| crystal | system | functional | remark | result |
|---|---|---|---|---|
| amorphous MoO3 with 4.1 OH per nm² (a model of molybdenum's native oxide) | reaction O-H* + HfCl4 → O-HfCl3* + HCl at a full inhibitor layer of ethanol (bound by EtOH + OH* → C2H5O* + H2O; 3.4 per nm²), less one molecule per cell,, 1.46 nm² cell | ωB97M-V//r²SCAN+rVV10 | not checked against measurements; from a constrained structure, not a true saddle; one patch of a glass that a learned potential made; the products lie above the transition state | saddle-point energy relative to the isolated reactants -0.47 eV; ΔETS = ETS(with inhibitor) − ETS(without inhibitor), best site on each surface -0.03 eV |
| clean copper (111) surface | (2,4-dimethylpentadienyl)(ethylcyclopentadienyl)ruthenium adsorbed on a full inhibitor layer of 3-hexyne (bound by hexyne → C6H9* + ½ H2; 2.7 per nm²), less one molecule per cell,, in-plane cell area 1.48 nm², pressure of the gas 10 Pa | transition-state theory on r²SCAN+rVV10 | not checked against measurements; with estimated vibrations | log10 of the equilibrium fractional coverage by the intact molecule at 250 °C, ignoring reactions -6.7 |
| clean tungsten (110) surface | reaction Mo(NMe2)4 → Mo(NMe2)3* + NMe2* (Mo(NMe2)4 = tetrakis(dimethylamido)molybdenum) at a full inhibitor layer of aniline (bound by aniline → C6H6N* + ½ H2; 2.7 per nm²), in-plane cell area 1.48 nm², pressure of the gas 10 Pa | transition-state theory on r²SCAN+rVV10 | not checked against measurements; from a constrained structure, not a true saddle; its electronic state is in doubt; the final products' energy is unknown; with estimated vibrations | common logarithm of the net per-site reaction rate in s⁻¹ at 150 °C, competition from other reactions ignored -45.3; common logarithm of the net per-site reaction rate in s⁻¹ at 250 °C, competition from other reactions ignored -37.8; common logarithm of the net per-site reaction rate in s⁻¹ at 350 °C, competition from other reactions ignored -32.7 |
| amorphous SiO2 with 4.1 OH per nm² | reaction Co(CO)3(NO) → Co(CO)2(NO)* + CO, 1.45 nm² cell | optB88-vdW//r²SCAN+rVV10 | r2SCAN+rVV10 missed its lab check on barriers; one patch of a glass that a learned potential made; the slab has a lower form | surface reaction barrier starting from the adsorbed state 1.44 eV; saddle-point energy relative to the isolated reactants 0.57 eV |
| bare TiN(100) | reaction Co(CO)3(NO) → Co(CO)3* + NO* at a full inhibitor layer of butanethiol (bound by BuSH → C4H9S* + ½ H2; 5.6 per nm²), 1.78 nm² cell | optB88-vdW//r²SCAN+rVV10 | not checked against measurements; other bonds change too; the inhibitors move aside, over an unknown barrier; the reference layer relaxed to a lower form | reaction energy with the products still adsorbed, referenced to the separated reactants 2.07 eV |
| amorphous HfO2 surface with an OH density of 6.7 nm⁻² | reaction O-[C3H9Si]* + InMe3 → O-InMe2* + [C3H9Si]Me (InMe3 = trimethylindium) at a full inhibitor layer of (dimethylamino)trimethylsilane (bound by SiMe3(NMe2) + H* → SiC3H9* + C2H7N; 2.5 per nm²), in-plane cell area 1.19 nm², pressure of the gas 10 Pa | transition-state theory on ωB97M-V//r²SCAN+rVV10 | not checked against measurements; from a constrained structure, not a true saddle; one patch of a glass that a learned potential made; with estimated vibrations | common logarithm of the net per-site reaction rate in s⁻¹ at 150 °C, competition from other reactions ignored -14.3; common logarithm of the net per-site reaction rate in s⁻¹ at 250 °C, competition from other reactions ignored -12.3; common logarithm of the net per-site reaction rate in s⁻¹ at 350 °C, competition from other reactions ignored -10.9 |
| a-Si3N4 slab terminated by NH2 (4.3 nm⁻²) and NH (4.3 nm⁻²) | reaction N-H* + HfCl4 → N-HfCl3* + HCl at a full inhibitor layer of (3-aminopropyl)triethoxysilane (bound by APTES → SiC9H22NO3* + H*; 1.7 per nm²), less one molecule per cell,, in-plane cell area 1.16 nm² | optB88-vdW//r²SCAN+rVV10 | not checked against measurements; its edge-sharing tetrahedra may be unusually reactive; one patch of a glass that a learned potential made; the slab has a lower form | reaction energy with the products still adsorbed, referenced to the separated reactants -1.75 eV |
| Ru(0001) precovered with one monolayer of H in threefold fcc hollows | reaction Hf(NMe2)4 → C8H23HfN4* + H* (by C-H scission; Hf(NMe2)4 = tetrakis(dimethylamido)hafnium), in-plane cell area 1.01 nm² | optB88-vdW//r²SCAN+rVV10 | not checked against measurements | reaction energy with the products still adsorbed, referenced to the separated reactants -0.46 eV |
| bare Mo(110) | MoO2Cl2 adsorbed on a full inhibitor layer of benzenethiol (bound by PhSH → C6H5S* + ½ H2; 2.0 per nm²), 1.54 nm² cell | r²SCAN+rVV10 | the inhibitors move aside, over an unknown barrier | closest approach of the molecule's O to any surface Mo atom 2.06 Å; minimum adsorbate–surface Mo–Mo distance 2.71 Å; vertical position of the precursor's Mo atom relative to the topmost non-hydrogen atom of the unperturbed layer, positive above 0.3 Å; net Bader charge of the adsorbed molecule -1.48 e |